{"formula": "CdAgSbS4", "sg": "I-4, No. 82", "xc": "PBEsol", "bulk modulus [GPa]": 24}
{"formula": "Mo3V", "sg": "Fm-3m, No. 225", "case": "under 5 GPa", "xc": "r2SCAN", "bulk modulus [GPa]": 276}
{"formula": "ZnAgCaSi2", "sg": "I-4m2, No. 119", "xc": "MACE-MPA-0 (machine-learned potential)", "bulk modulus [GPa]": 71}
{"formula": "Ti5Sc3N8", "sg": "R-3m, No. 166", "xc": "MACE-MPA-0 (machine-learned potential)", "bulk modulus [GPa]": 240}